When a Te atom occupying a Se lattice site (TeSe) (2-fold site) in a sheet of SnWS₂Se₂ (12.5% Te) is calculated with r2SCAN, the height difference Δz between the highest and lowest atoms is 3.399 Å, the mean distance between the dopant and its 2 nearest neighbours is 2.768 Å and the areal strain based on area per atom is 1.472 %. We ran r2SCAN on Se on a lattice site (SeAt) in a sheet of astatine (At) (1 in 32) and found that its height difference Δz between the highest and lowest atoms is 0.000 Å. We ran PBEsol on a neutral S vacancy (site 2 of 7) in a sheet of Hf4S7Se (36-atom cell) and found that its height difference Δz between the highest and lowest atoms is 3.301 Å, its average outward breathing displacement of the defect's nearest neighbours is 0.368 Å and its max. displacement of host atoms is 0.390 Å. When an As atom occupying a Se lattice site (AsSe) in a sheet of GeSSe (8.33% As) is calculated with r2SCAN, the height difference Δz between the highest and lowest atoms is 3.070 Å, the mean distance between the dopant and its 2 nearest neighbours is 2.403 Å and the areal strain based on area per atom is -0.492 %. We ran r2SCAN on a neutral W antisite on the Ta site (WTa) (site 1 of 2) in a sheet of Mo₂WTa₂S₁₀ (30-atom cell) and found that its height difference Δz between the highest and lowest atoms is 3.102 Å, its average outward breathing displacement of the defect's nearest neighbours is -0.037 Å and its max. displacement of host atoms is 0.045 Å. We ran r2SCAN on a Sb atom occupying a Sn lattice site (SbSn) in a sheet of SnGeSe₄ (25% Sb) and found that its height difference Δz between the highest and lowest atoms is 3.126 Å, its mean distance between the dopant and its 6 nearest neighbours is 2.716 Å and its areal strain based on area per atom is 0.189 %. When the neutral Pb vacancy (VPb) in a sheet of PbIn₂F₄ (28-atom cell) is calculated with r2SCAN, the height difference Δz between the highest and lowest atoms is 5.790 Å, the average outward breathing displacement of the defect's nearest neighbours is 0.257 Å and the max. displacement of host atoms is 0.614 Å. When the neutral Te vacancy (VTe) (site 5 of 5) in a sheet of Ga₄In₂Te₅Se (36-atom cell) is calculated with HSE06, the height difference Δz between the highest and lowest atoms is 5.514 Å, the average outward breathing displacement of the defect's nearest neighbours is -0.155 Å and the max. displacement of host atoms is 0.751 Å.